DFT results

MgPd7As2Te2 (space group I4/mmm) was studied in r2SCAN, where its real part of the dielectric constant at a wavelength of 633 nm equals -13 and its imaginary part of the relative permittivity at 633 nm equals 22.
Within r2SCAN, Ni5InSi (space group P4/mmm) is found to have a theoretical bandgap of 0.00 eV.
Fe2RhCl8 (space group Cm) was studied in HSE06, where its theoretical lowest direct bandgap equals 1.39 eV.
Sn3BiAs4 (space group Cmmm) was studied in r2SCAN+rVV10, where its shortest Sn–As bond length equals 2.84 Å and its shortest Bi–As bond length equals 2.94 Å.
Within r2SCAN+U, Ba3Hf2VO9 (space group C2/m) is found to have a VB1–VB2 splitting in the spin channel of the VBM of 1.03 eV.
Ag12ZnAl6 (space group R-3) was studied in r2SCAN, where its imaginary part of the interband dielectric function at 0.5 eV equals 163, its imaginary part of the interband dielectric function at 0.75 eV equals 71, its imaginary part of the interband dielectric function at 1 eV equals 39, its imaginary part of the interband dielectric function at 1.25 eV equals 30, its imaginary part of the interband dielectric function at 1.5 eV equals 24 and its imaginary part of the interband dielectric function at 2 eV equals 17.
Ba2HOI (space group C2/m) was studied in r2SCAN+rVV10 shifted to the HSE06 gap, where its n(0) equals 1.91, its electronic contribution to the dielectric constant equals 3.66, its refractive index at 589 nm equals 1.96, its optical birefringence (λ → ∞) equals 0.034, its Δn at 589 nm equals 0.038 and its Abbe number (ν_d) equals 26.
Y2NiP2 (space group P63/mmc) was studied in r2SCAN, where its DOS at the Fermi level equals 0.31 per eV per atom.
HfTi2Zn3 (space group P-3m1) was studied in r2SCAN, where its wavelength of the reflectance dip equals 450 nm and its reflectivity at the dip equals 47 %.
Na2HgCl4 (space group Cmmm) was studied in r2SCAN+rVV10, where its energy spacing of the two uppermost valence bands equals 0.00 eV.
Within HSE06, Na3Tb2DyS6 (space group C2/m) (remark: 4f levels left out) is found to have a theoretical lowest direct bandgap of 3.55 eV.
Within r2SCAN, Mg3RhCu2 (space group P4/mmm) is found to have a bulk modulus of 89 GPa.